formula	symmetry	case	theory	remark	electron affinity [eV]
MoFeCa2O6	#14	(010) surface, t_film = 5.5 Å	PBEsol	-	3.2
SbSe2	#12	atomically thin sheet, N = 2 layers	LDA	-	4.1
Pt2SnS2Se4	#12	atomically thin sheet, 1 ML	HSE06+D3	-	4.3
barite-type SrSO4	-	(001) surface, t_film = 10.3 Å	r2SCAN	-	1.2
Sn4CdSe5	#87	(100) surface, t_film = 9.3 Å	PBEsol	-	3.9
AuGaSe2	I-42m	(101) surface, 5.1 Å film	r2SCAN	-	4.0
Ga4Se3S	#12	atomically thin sheet, N = 3 layers	r2SCAN+rVV10	doubtful	3.7
Ni2Ge3O8	#12	(110) surface, t_film = 4.9 Å	r2SCAN	-	4.8
MoKPO5Cl	#129	(100) surface, t_film = 9.7 Å	HSE06	-	3.9
La2PdNiSb2	P-6m2	(11-20) surface, 6.7 Å film	r2SCAN	-	3.6
PbTlBr3	#63	(100) surface, t_film = 8.7 Å	LDA	-	3.6
ZnNaCsS2	-	slab cut parallel to the (001) plane, approximately 8 Å thick, indexed in the ordered unit cell, with Te on the outermost S sites	PBEsol	-	2.9
SrPo	#225	(001) surface, t_film = 16.9 Å	HISS+SOC	-	2.4
Sn2S3Se	-	Bi-on-Se substitution in a sheet, 1-in-6 replacement	r2SCAN	doubtful	5.8
CaRbCsCl4	#107	(100) surface, t_film = 5.3 Å	PBEsol	-	1.3
SrTcO3	C2/m	(110) surface, 10.4 Å film	r2SCAN+D3(BJ)-ATM	-	3.0
2H-WTe2	-	atomically thin sheet, 1 ML	r2SCAN	-	3.7
Hf5SSe8Te	#8	atomically thin sheet, 1 ML	rVV10	-	5.0
NaScS2	R-3m	(11-20) surface, 7.4 Å film	r2SCAN+rVV10	-	3.0
PtSSe	P-3m1	sheet, 3 layers	optB88-vdW	doubtful	4.5
LiKS	-	slab cut parallel to the (100) plane, about 13 Å thick, with cesium in place of the outermost potassium	LDA	-	1.0
Sb3AsS6	#11	atomically thin sheet, N = 2 layers	LDA	-	4.9
Bi2SnCd	#122	(110) surface, t_film = 4.7 Å	r2SCAN+SOC	-	4.1
InBiSb2Te6	-	atomically thin sheet	MS2	doubtful	4.8
Ga5InTe3Se3	-	neutral Se-on-Te antisite defect (site 1 of 3) in a sheet, simulation box of 36 atoms	HSE06	-	3.4
Al2Zr3O	#213	(001) surface, t_film = 5.5 Å	LDA	-	3.7
CoPTe	P21/c	(010) surface, 5.8 Å film	mBEEF	-	4.8
BiSr4Br5	#12	(100) surface, t_film = 9.2 Å	HISS+SOC	-	1.6
GaIn5Sb6	#5	(100) surface, t_film = 13.7 Å	HISS+SOC	-	3.9
SnAu2SrSe4	#23	(010) surface, t_film = 7.9 Å	SOGGA	-	4.3
Ti2TaO6	#162	(11-20) surface, t_film = 7.4 Å	HSE06	doubtful	4.2
Rb2HOCl	#11	(010) surface, t_film = 8.8 Å	HSE06	-	1.2